| Crystal | Space group | Theory | Result |
|---|---|---|---|
| CuRb6Si2O8 | P-1, #2 | r2SCAN shifted to the HSE06 gap | refractive index at 589 nm (at 39° from b) 1.58; refractive index at 589 nm (at 48° from c) 1.59; refractive index at 589 nm (at 47° from c) 1.65 |
| VYN2 | P63/mmc, #194 | DFT (r2SCAN) | net magnetic moment 0.0 μB/atom |
| Mn4Cu3S8 | Cm, #8 | DFT (r2SCAN) | formation energy -0.7 eV/atom |
| Ir3LaSi2 | P6/mmm, #191 | DFT (r2SCAN) | electrons per atom (filled shells, La 5d) 2.1; band centre from the Fermi level (filled shells, La 5d) -3.23 eV; electrons per atom (filled shells, La 4f) 0.2; band centre from the Fermi level (filled shells, La 4f) -2.29 eV; electrons per atom (filled shells, Ir 5d) 8.1; band centre from the Fermi level (filled shells, Ir 5d) -3.33 eV |
| Ag3(AsO4)2 | P21/c | DFT (r2SCAN) | bulk modulus 74 GPa |
| C18H13N5 | P-1, #2 | r2SCAN+rVV10 | electrons per atom (filled shells, C 2p) 2.6; band centre from the valence band top (filled shells, C 2p) -5.74 eV; electrons per atom (filled shells, H 1s) 0.7; band centre from the valence band top (filled shells, H 1s) -6.03 eV; electrons per atom (filled shells, N 2p) 3.4; band centre from the valence band top (filled shells, N 2p) -4.62 eV |
| hexagonal ε-niobium(III) nitride | - | DFT (r2SCAN) | reflectance (450 nm) 43 %; reflectance (550 nm) 50 %; reflectance (633 nm) 48 %; reflectance (650 nm) 47 % |
| PdNa2O2 | Immm, #71 | DFT (r2SCAN) | nearest neighbours (Pd–O) 2.04 Å; nearest neighbours (Na–O) 2.31 Å |
| AlY5 | C2/m, #12 | DFT (r2SCAN) | log moment slope with log volume 0.45; hydrostatic bulk modulus 44.2 GPa |
| Fr2CdFeC6N6 | Fm-3m, #225 | r2SCAN shifted to the HSE06 gap | refractive index at long wavelengths 1.75; electronic permittivity 3.08; refractive index at 589 nm 1.78; Abbe number 37; onset of direct absorption at 1 per μm 5.69 eV; calculated onset above band gap 0.23 eV |
| Zr5Ni2Sb | I4/mcm | DFT (r2SCAN) | states at the Fermi level 0.87 per eV per atom |
| NiAcSi3 | I4mm, #107 | DFT (r2SCAN) | states at Fermi level with spin-orbit coupling 0.22 per eV per atom |